When the magnesium boride MgB (R-3m) is calculated with DFT (PBEsol) (remark: without LO-TO splitting), the highest phonon wavenumber at q = 0 (without LO–TO splitting) is 626 cm-1.